DFT results

Lu2CI2 [R-3m] / r²SCAN+rVV10 / energy of formation -1.2 eV/atom